{"compound": "the reaction Rh(acac)(cod)* → Rh(CH3C(O)CHC(CH2)O)(cod)* + H* on Rh(111) precovered with 23.5 B per nm²", "system": "1.57 nm² cell, acac: acetylacetonate, cod: 1,5-cyclooctadiene", "method": "rev-vdW-DF2", "remark": "this method missed its lab check on clean surfaces' barriers; the surface itself rearranges; an adsorbed state may be short-lived; the layer has a lower arrangement that the search missed; the search may have missed a lower arrangement of the layer", "activation barrier from the adsorbed reactant [eV]": 1.19}
{"compound": "decomposition of surface-bound Mo(CH2CHCHCH2)3 to surface-bound Mo(CH2CHCHCH2)2(CH2CHCCH2) and H on Mo(110) with 9.1 coadsorbed NH per nm²", "system": "periodic surface cell of 1.75 square nanometres", "method": "optB88-vdW//rev-vdW-DF2", "remark": "the same calculation in rev-vdW-DF2 missed its lab check on clean surfaces' barriers; an adsorbed state may be short-lived; the layer has a lower arrangement that the search missed", "activation barrier from the adsorbed reactant [eV]": 0.65}